Compound, Symmetry, Case, Functional, Remark, ⁹¹Zr dipolar hyperfine term T (A∥ = a_iso + 2T) [MHz]
monoclinic ZrO2, P21/c, "C on O's site next to F on O's site, charge 0, spin 1/2, on the O site with 4 Zr at a mean 2.21 Å and the O site with 3 Zr at a mean 2.09 Å, about C1 symmetry, nucleus: Zr with 6 O at 2.07 to 2.33 Å and 1 C at 2.20 Å, 2.2 Å from the atom with the most spin", PBEsol on HSE06 geometries, this charge is never the stable one; the isotropic part lacks core polarization, -3.46
baddeleyite-type HfO2, -, "Hf-site Sc paired with Hf-site Zr, charge 0, spin 1/2, about C1 symmetry, nucleus: Zr with 7 O at 2.02 to 2.28 Å, part of the defect, 3.77 Å from the atom with the most spin", DD-PBE0 on HSE06 geometries, the isotropic part lacks core polarization, -0.09